{"formula": "a 3-atom Re cluster on Cu(100)", "case": "lowest heaped or upright form", "xc": "r2SCAN+rVV10", "shortest Re-Re distance in the cluster [Å]": 2.28, "nearest-neighbour distance to surface Cu [Å]": 2.48, "cluster charge by Bader (QTAIM) partitioning [e]": 0.26, "Hirshfeld-partitioned net spin moment on the supported cluster [μ_B]": 0.7, "E_adh (vs. isolated cluster at its as-adsorbed geometry, positive if bound) [eV]": 7.65}